Mo2WH3 [Cmcm, #63]; DFT (PBEsol); longitudinal sound speed in the polycrystalline material: 6.477 km/s; aggregate shear-wave velocity VS: 3.674 km/s; Debye temperature (elastic): 593.1 K
YbNi4Zn [F-43m, #216]; DFT (PBEsol); lowest Γ-point phonon frequency excluding acoustic modes (imaginary reported as negative): 119.3 cm^-1
TaRhNi2 [P4/mmm, #123]; r2SCAN+rVV10+SOC; atomic volume: 13 Å³ per atom
NbIr2Cu [P4/mmm, #123]; DFT (PBEsol); density of states within about 0.2 eV of the Fermi energy: 0.255 states/eV per atom; Fermi-surface average of vF: 4.987 10⁵ m/s
YRhC2 [Amm2, #38]; hybrid DFT (HSE06); E_form: -0.5 eV atom⁻¹
GaAl5As5Sb [P3m1, #156]; hybrid DFT (HSE06); electron band mass: 0.12 m0
GaTaO4 [Cmmm]; vdW-DF2 (remark: without LO-TO splitting); highest Γ-point phonon frequency: 770 cm^-1
Y2Zn6Sn [P-3m1, #164]; hybrid DFT (HSE06); calculated bandgap: 0.0 eV